First-principles data

crystal & space group & method & volume per atom [Å3/atom] \\
\hline
CsGaSi3As4 & Cm, monoclinic & r²SCAN & 28.4 \\